Computed values

monoclinic HfO2 (P21/c), C on O's site next to Ti on Hf's site, charge -1, spin 1/2, on the O site with 4 Hf at a mean 2.20 Å, about C1 symmetry, nucleus: O with 3 Hf at 2.09 to 2.22 Å and 1 Ti at 2.36 Å, 2.64 Å from the atom with the most spin by r²SCAN on HSE06 geometries (remark: this charge is never the stable one; in a test radical the isotropic part was over 25% off the all-electron value) -> isotropic ¹⁷O hyperfine coupling a -16.6 MHz, axial ¹⁷O hyperfine coupling b (A∥ = a + 2b) -4.33 MHz
monoclinic ZrO2 (P21/c), W on Zr's site, charge -1, spin 3/2, about C1 symmetry, nucleus: O with 3 Zr at 2.09 to 2.16 Å, 2.76 Å from the atom with the most spin by DD-PBE0 on HSE06 geometries -> isotropic ¹⁷O hyperfine coupling a -13.5 MHz, axial ¹⁷O hyperfine coupling b (A∥ = a + 2b) -1.60 MHz, quadrupole coupling eQVzz/h of ¹⁷O 1.53 MHz, net spin on the atom (in its Voronoi cell) 0.056 electrons
corundum (Al2O3), Os on the Al site, charge 0, spin 1/2, about C3 symmetry, nucleus: O with 3 Al at 1.82 to 1.96 Å and 1 Os at 2.02 Å, 2.02 Å from the atom with the most spin, mean of 3 alike by DD-PBE0 on HSE06 geometries -> isotropic ¹⁷O hyperfine coupling a -2.68 MHz, axial ¹⁷O hyperfine coupling b (A∥ = a + 2b) -5.10 MHz, quadrupole coupling eQVzz/h of ¹⁷O -3.17 MHz, net spin on the atom (in its Voronoi cell) 0.033 electrons
β-Ga2O3 (C2/m, No. 12), Ca-F pair (Ca_Ga–F_O), charge +1, spin 1/2, on the O site with 3 Ga at a mean 1.91 Å and the Ga site with 6 O at a mean 2.00 Å, about C1 symmetry, nucleus: O with 2 Ga at 1.90 to 2.07 Å and 1 Ca at 2.31 Å, with the most spin by r²SCAN on HSE06 geometries (remark: in a test radical the isotropic part was over 25% off the all-electron value) -> isotropic ¹⁷O hyperfine coupling a -90.3 MHz, axial ¹⁷O hyperfine coupling b (A∥ = a + 2b) -106 MHz